Calculated properties

Nb₃Ta₂HfN₆ [Pm], Zr_Nb defect (site 1 of 3), 1 out of 6 by r²SCAN => substitution energy -1.1 eV
ZnMg₃S₄ [Pm3̄m], Al_Zn defect, 1 out of 4 by MACE-MPA-0 (machine-learned potential) => substitution energy -0.8 eV
CoAl7 [P-1], Mn substituting for Co, 1 in 4 by GGA-PBEsol => substitution energy 0.4 eV
GeSi₇ [Pmm2], Sn_Ge defect, 1 out of 4 by GGA-PBEsol => substitution energy 0.5 eV